With DFT (r2SCAN), we obtain for hexagonal Ag2 In3 Y3 in #189 an yttrium 4d occupation number per atom of 2.1, an occupied Y 4d band centre relative to E_F of -2.05 eV, a silver 4d occupation number per atom of 9.7, an occupied Ag 4d band centre relative to E_F of -5.54 eV, an indium 5s occupation number per atom of 1.2 and an occupied In 5s band centre relative to E_F of -5.67 eV.
With DFT (r2SCAN), we obtain for Ta6W5Ru in Immm a compression modulus of 263 GPa.
Calculations on hexagonal In1 Ir2 Mg4 Sn1 in #187 with DFT (r2SCAN) yield a shear modulus G of 36.0 GPa, an E-modulus of 96.3 GPa, a negative ratio of transverse to axial strain of 0.34, a calculated density of 7.74 g/cm3, an incompressibility K of 95.8 GPa and a universal anisotropic index of 0.55.
With r2SCAN+rVV10, we obtain for AuSb2 in Cmcm a free-carrier plasma frequency of 7.46 eV, a root-mean-square Fermi velocity of 11.0 ×10⁵ m/s, a resistivity–mean free path product (ρλ) of 10.3 ×10⁻¹⁶ Ω m², a minimum plasma energy ħω_p of 5.65 eV, a plasma frequency along the direction where it is highest of 9.23 eV and a ρλ along the most favorable axis of 7.45 ×10⁻¹⁶ Ω m².
Calculations on orthorhombic B3 Cr3 Pd1 in #63 with DFT (r2SCAN) yield a C11 of 274 GPa, a C12 of 93.9 GPa, a C13 of 150 GPa, a C22 of 266 GPa, a C23 of 102 GPa and a C33 of 305 GPa.
Calculations on monoclinic Bi2 Cr1 Se6 Tl3 in #12 with r2SCAN+rVV10 yield a Cr quadrupolar coupling magnitude of 4.35 MHz and a maximum chromium nuclear quadrupole resonance (NQR) frequency of 2.18 MHz.
With DFT (r2SCAN), we obtain for orthorhombic Sc1 Ti1 Zr1 in #63 a magnetization M of 0.00 μ_B/atom.
Calculations on tetragonal Ba1 Np1 Rb1 S4 in #107 with r2SCAN+rVV10 shifted to the HSE06 gap yield a static refractive index n(0) of 2.50, an electronic contribution to the dielectric constant of 6.25, a RI at 589 nm of 2.82, a double refraction at long wavelengths of 0.113, a double refraction for 589 nm light of 0.452 and an absorption threshold for vertical transitions at α = 1 μm⁻¹ of 1.57 eV.
Calculations on orthorhombic Al1 Nb5 Ru6 in #71 with DFT (r2SCAN) yield a real dielectric function ε_1(633 nm) of 12 and an imaginary permittivity ε″ at 633 nm of 33.
With DFT (r2SCAN), we obtain for orthorhombic Ac2 H8 Mg1 in #44 a hole effective mass along the c axis of 0.38 m0, a hole eff. mass (a direction) of 0.72 m0 and a m_h* along b of 0.87 m0.
Calculations on LaYAlSi in Amm2 with DFT (r2SCAN) yield a La 5d PDOS at E_F (states/eV/La atom) of 0.72, a La 4f PDOS at E_F (states/eV/La atom) of 0.057, an Y 4d PDOS at E_F (states/eV/Y atom) of 0.76, an Al 3p PDOS at E_F (states/eV/Al atom) of 0.24 and a Si 3p PDOS at E_F (states/eV/Si atom) of 0.11.
Calculations on Ca4Cu4Si3 in Cmcm with DFT (r2SCAN) yield a lightness (L*) of 79, a CIELAB a* of -2, a b* of 6 and a metric chroma C*_ab of 6.
With DFT (r2SCAN), we obtain for LiSi in I41/a a d_NN(Si–Si) of 2.41 Å and a closest Li–Si contact distance of 2.62 Å.
Calculations on monoclinic Np2 Pu1 Rb2 Se6 in #12 with r2SCAN+rVV10 yield a calculated band gap E_g of 0.00 eV.
With r2SCAN+U, we obtain for monoclinic Br4 In1 Np1 in #15 an average Bader volume of In of 32.7 Å³, an average Bader volume of Np of 22.9 Å³ and an average Bader volume of Br of 40.5 Å³.
Calculations on Sr2Pd2Pt2P3 in I-4m2 with DFT (r2SCAN) yield a free-carrier plasma frequency of 3.27 eV, a root-mean-square Fermi velocity of 4.97 ×10⁵ m/s, a resistivity–mean free path product (ρλ) of 23.7 ×10⁻¹⁶ Ω m², a minimum plasma energy ħω_p of 1.85 eV, a plasma frequency along the direction where it is highest of 3.78 eV and a ρλ along the most favorable axis of 18.1 ×10⁻¹⁶ Ω m².